Calculated properties

| formula | symmetry | theory | E<sub>form</sub> [eV/atom] |
|---|---|---|---|
| strontium gold bismuth antimonide (Sr<sub>2</sub>Au<sub>2</sub>BiSb) | P-6m2 | r2SCAN+rVV10 | -0.91 |